r2SCAN predicts that a (11$\bar{2}$0)-oriented trigonal Ni$_{2}$In$_{3}$ surface (No. 164) (no spin) has a surface energy of 1.1 J/m².